Computed values

According to HSE, a Ge-site vacancy close to the SiO₂/Si₀.₂₅Ge₀.₇₅(001) interface with relaxed Si₀.₂₅Ge₀.₇₅ (distance into Si₀.₂₅Ge₀.₇₅ from interface 2: 3.3 Å, first coordination shell of 3 Ge and 1 Si) (remark: one site in one model; a nearby site is lower; a lower state of another sort isn't counted; this method missed its lab check) has a defect level above the Si₀.₂₅Ge₀.₇₅ VBM for a change of charge from 0 to -1 with atoms frozen in the initial-state geometry of 0.25 eV, an E_relax after vertical transition (0 → -1) of 0.13 eV, a defect level above the Si₀.₂₅Ge₀.₇₅ VBM for a change of charge from -1 to 0 with atoms frozen in the initial-state geometry of 0.02 eV, an E_relax after vertical transition (-1 → 0) of 0.10 eV and a ΔQ (0/-1) of 2.7 amu^½ Å.